Computed values

1. Sr2BiSbO6 [R-3]: HSE06 hybrid DFT theoretical band-gap energy 3.34 eV